Crystal; System; Theory; Remark; Result
hexagonal La2O3; V_O defect, charge q = 0, host site O (CN 6, d(O–La) = 2.73 Å); r2SCAN; such values missed their lab check, which had only other elements; initial-state EB(defective) − EB(pristine) for La 3d, averaged over 6 atoms 2.8 Å from the defect center -0.11 eV
rhombohedral LaAlO3; V_Al defect, charge state -3; r2SCAN; such values missed their lab check, which had only other elements; "initial-state EB(defective) − EB(pristine) for La 3d, averaged over 8 atoms 3.1 Å from the defect center -0.42 eV; initial-state EB(defective) − EB(pristine) for Al 2p, averaged over 3 atoms 3.8 Å from the defect center -0.56 eV"